| Compound | Case | Theory | Remark | Result |
|---|---|---|---|---|
| chlorine-terminated Si(001) 2×1 surface | band of the symmetric Si-Cl stretch of Cl bonded to Si (mixed with the Ge-Si stretch of Si bonded to three Cl and Ge; skeletal bend at Si bonded to three Cl and Ge; one mode per cell) at the reacting site after the step SiCl2(g) + Cl* → SiCl3* (at a surface Ge atom next to Ge), 2.4 nm² surface cell | r²SCAN+rVV10 | not checked against measurements; this method's intensities are noisy on Si and Ge, and weak ones by twofold or more; the product may have lower forms | absolute IR intensity A per cell (E-field perpendicular to the surface) 20 km/mol |
| Q³ α-cristobalite SiO2(101) surface (4.9 SiOH nm⁻²) | band of the C-C stretch of CH bonded to two C and Hf (mixed with the bend of CH bonded to two C and Hf; the highest in wavenumber of 3 such; 2 modes per cell) at the reacting site after the step O-H* + Hf(MeCp)2Me(OMe) → O-Hf(MeCp)2(OMe)* + CH4, 1.6 nm² surface cell | PBEsol | not checked against measurements; the product may have lower forms | absolute IR intensity A per cell (E-field perpendicular to the surface) 1.4 km/mol |
| bare (0001) surface of β-Si3N4 | band of the C-H stretch of CH3 bonded to N (the 3rd highest in wavenumber of 3 such; one mode per cell) at the reacting site after the step Hf(NEtMe)4 → Hf(NEtMe)3* + NEtMe*, 1.5 nm² surface cell | PBEsol | not checked against measurements; the product may have lower forms; rough, from few k-points | IR intensity per cell summed over both in-plane directions 99 km/mol |